Calculations on the (010) face of monoclinic Al3Ga2P2As3 (Cm, no. 8) (film thickness 5.9 Å) with HSE06@PBE yield an ionization energy of 5.8 eV.
With PET-OMat-S+D3(BJ) (machine-learned potential), we obtain for trigonal GaInSe2 (P-3m1, no. 164) a volume of 27 Å³/atom.
Calculations on a neutral interstitial oxygen atom (O_i) in trigonal Ti2HfC3 (P-3m1, no. 164) (24 atoms/cell) with PBE yield a density of states within about 0.4 eV of the Fermi level of 0.180 states/eV per atom.
With rev-vdW-DF2, we obtain for the (010) face of orthorhombic Ta2NbV2C5 (Immm, no. 71) (film thickness 4.4 Å) (remark: doubtful: it includes the strain energy of another functional's geometry) a surface energy of 2.0 J/m2.
Calculations on BaSrZrTiO6 (F-43m) with LDA yield a shear modulus (Hill average) of 106.7 GPa, a Young's modulus (Hill average) of 268.8 GPa, a highest zone-centre vibration of the computed cell of 828.9 cm⁻¹, a Poisson's ratio (Hill average) of 0.259, a longitudinal speed of sound in a polycrystal of 7.466 km/s and a transverse speed of sound in a polycrystal of 4.256 km/s.
Calculations on monoclinic HfK2F6 (C2/c, no. 15) with SevenNet-l3i5 (machine-learned potential) yield a volume of 15 Å³/atom.
With PBE, we obtain for the (001) face of monoclinic TiZrO4 (P21, no. 4) (film thickness 15.4 Å) an electron affinity of 1.6 eV.
With MACE-MPA-0+D3(BJ) (machine-learned potential), we obtain for hexagonal In2TeSe (P63mc, no. 186) a lowest optical phonon at the zone centre (negative if imaginary) of 13.63 cm⁻¹.
With MS2, we obtain for a nanosheet of Ga3InS4 (remark: doubtful: the cell and its end members may not have kept one structure) an energy of mixing from InS and GaS as such sheets of 16.55 meV/atom.
Calculations on orthorhombic In2TeS2 (Imm2, no. 44) with r²SCAN+SOC (remark: doubtful: it includes the strain energy of another functional's geometry) yield an energy of mixing from In2Te3 and In2S3 in the Imm2 structure of 13.18 meV/atom.
With r2SCAN, we obtain for the (100) face of orthorhombic BaCsI3 (Pnma, no. 62) (film thickness 9.1 Å) an electron affinity of 2.1 eV.
Calculations on the (110) face of tetragonal SnAgIn2 (P4/mmm, no. 123) (film thickness 9.4 Å) with PBE yield a surface energy of 0.4 J/m2.